Calculated properties

HSE06 predicts that CdSnGeZnO4 (Pm) has an average distance between Sn and its 3 nearest neighbours of 2.037 Å and an average distance between Ge and its 3 nearest neighbours of 1.945 Å.